## Ni2Si in Pnma
RPBE on rescaled r2SCAN geometries results
remark: not checked against measurements
bulk ballistic conductance per area at 300 K (along [100]): 0.659 ×10¹⁵ S/m²

## Si(100)-(2×1):H with one H per dimer atom, reaction Si-H* + Si2H6 → Si-SiH3* + SiH4, 1.18 nm² surface unit cell, gas-phase pressure of 10 Pa
transition-state theory on HSE06-D3(BJ)//r2SCAN+rVV10 results
remark: r2SCAN+rVV10 missed its lab check on sticking probabilities
Arrhenius activation energy of the reaction from the adsorbed state (250 °C): 2.18 eV
log10 of the rate constant of the reaction from the adsorbed state in s⁻¹ (250 °C): -8.6
log10 of the reverse rate constant in s⁻¹ (250 °C): -10.5
log10 of the reaction probability per collision (250 °C): -20.1

## α-cristobalite SiO2(101) slab with single (Q3) silanols at a coverage of 4.9 nm⁻², surface O atom (bonded to Si, and to Hf of the adsorbate; 0.3 Å below the adsorbate-free surface's top heavy atom) beside the adsorbed product of the step O-Hf(NEtMe)3* + tBuOH → O-Hf(NEtMe)2(OtBu)* + HNEtMe (earlier: Hf(NEtMe)4 binds at O-H and loses NEtMe as HNEtMe), adsorbed at an areal density of 0.61/nm²
PBEsol ΔSCF on r2SCAN+rVV10 geometries results
remark: its lab check passed, but had no case like this; the product may have lower forms
core-level O 1s binding energy (from the vacuum level of the adsorbate-free surface, calibrated to one measured line): 536.40 eV
core-level O 1s binding-energy shift (relative to the substrate's own line): -1.54 eV

## amorphous GeS2, reaction S-S + HF → S-F + H-S of one molecule with one S-S bond, at one 2.02 Å bond picked for a low product and as typical, with the attacked S bonded to 1 S and 1 Ge, and the leaving S to 1 S and 1 Ge at an angle of 105° to the bond
r2SCAN on r2SCAN+rVV10 geometries results
remark: barely checked against measurements; a learned potential made the glass; probably about 0.2 eV too low, to judge by coupled cluster on molecules
transition-state energy (relative to the free gas and the empty glass): 2.47 eV
activation barrier (from the molecule's lowest state beside the bond): 2.71 eV

## pristine TiN(100), N atom (bonded to 3 F, and to Ti of the surface) of intact adsorbed NF3, adsorbed at an areal density of 0.86/nm²
RPBE ΔSCF on r2SCAN+rVV10 geometries results
remark: not checked against measurements; at best metastable, as a reacted form is lower
core-level N 1s binding-energy shift (relative to N bonded to 3 F in gaseous NF3, after adding the adsorbate-free surface's work function): -6.52 eV

## thermal ALD of Rh on Rh(111) using Rh(acac)(CO)2 and H2, doses: 10 Pa for 2 s then 100 Pa for 10 s, with 5 s purges, acac: acetylacetonate
a mean-field microkinetic model on RPBE//rev-vdW-DF2 (worse than guessing on published processes) results
remark: this model missed its lab check; the model has no sink for the precursor's carbon, so any that stays limits growth; no growth of Rh, with solid C favoured; that may be false, as this functional puts deposition too far uphill
net Rh growth per cycle (100 °C): 0.034 atoms/nm²

## a Si dangling bond (backed by three Si) near the interface of HfO2 on Si(001), 0.6 Å into the Si from interface 1, the upper (001) face of Si against HfO2, total charge 0, reaction: Si• + H2O → Si-OH + H
HSE06 results
remark: one path at one site in one model; the released atom ends up bonded, not free; an end point may not be fully relaxed; more than one step, with one saddle converged; not checked against measurements
energy of the transition state relative to the neutral dangling bond alone and H2O in the gas: 1.50 eV

## N replacing O in amorphous Al2O3 between platinum (111) electrodes, 1.1 Å from the outermost electrode layer at interface 1, site with 2 Al + 1 Pt nearest neighbours, areal density 9.9×10¹³ cm⁻²
r2SCAN results
remark: one site in one model; the defect moves or rebonds away from this site; includes a wider rearrangement of the stack; not checked against measurements
formation energy at the electrode's Fermi level (against N2 molecules and O2 molecules): 3.86 eV

## the reaction CHCHCHO* → CCHCHO* + H* on Cu(111)
r2SCAN+rVV10//rev-vdW-DF2 results
remark: the same calculation in rev-vdW-DF2 missed its lab check
activation barrier from the adsorbed reactant: 0.99 eV

## amorphous InGaZnO4 (cooled at 3 K/ps), O atom (bonded to 1 In, 1 Ga and 1 Zn at 1.82 to 2.15 Å), defect-free, quenched sample 8
r2SCAN with semicore states results
remark: such values missed their lab check; a learned potential made the glass
quadrupole coupling C_Q of ¹⁷O: 5.06 MHz

## Cr/1H-WSe2 monolayer with one upper-face Se monovacancy (one Cr atom, no substrate)
r2SCAN+rVV10 results
remark: this method missed its lab check
binding energy (at its deepest site, against the free atom, positive if bound): 2.70 eV
energy relative to the free atom (at the transition state for passing through): 0.41 eV
energy relative to bulk Cr (at its deepest site): 1.04 eV
energy relative to bulk Cr (at the transition state for passing through): 4.15 eV
energy relative to an adatom on the pristine sheet (at its deepest site): -1.82 eV
energy relative to an adatom on the pristine sheet (at the transition state for passing through): 1.29 eV

## gaseous CH3NCNCH3
PBE0-D3(BJ) results
C-H distance: 1.09 Å
shortest C-N distance: 1.210 Å
longest C-N distance: 1.44 Å

## HfZrO4 in Pc, point defect F_O, polar orthorhombic phase, Hf and Zr in alternate (001) planes, charge 0, spin 1/2, on the O site with 1 Hf and 2 Zr at a mean 2.11 Å, about C1 symmetry, nucleus: Hf with 7 O at 2.04 to 2.27 Å, 3.49 Å from the atom with the most spin
r2SCAN on HSE06 geometries results
remark: hardly checked against measurements for such a metal; the isotropic part lacks core polarization
isotropic ¹⁷⁷Hf hyperfine coupling a: 4.66 MHz
axial ¹⁷⁷Hf hyperfine coupling b (A∥ = a + 2b): -0.36 MHz

## single B dopant replacing a host atom 4.6 Å under the W(100) surface, boron relaxes away from the ideal site
rev-vdW-DF2 results
height of B above the clean surface's top atoms: -3.78 Å
displacement of B from the lattice site: 0.87 Å
distance from B to the nearest W: 2.29 Å
Bader charge of B: -0.69 e
largest displacement of a host atom: 0.11 Å

## Mo3Al in Pm-3n, off-center O on the Al site
LAK + defect scattering theory results
remark: not checked against measurements
residual resistivity in the dilute limit: 31.6 μΩ cm per at.%

## O vacancy occupied by two H in amorphous In-Ga-Zn oxide with In:Ga:Zn = 3:1:1, averaged over sites
DD-PBE0 + transition-state theory with r2SCAN prefactors results
remark: a learned potential made the glass; not checked against measurements
log10 of the lowest-barrier hop's rate per second (charge 0, H moves among the metals, at 100 °C): 4.9
log10 of the lowest-barrier hop's rate per second (charge 0, H moves among the metals, at 250 °C): 7.3
log10 of the lowest-barrier hop's rate per second (charge 0, H moves among the metals, at 400 °C): 8.5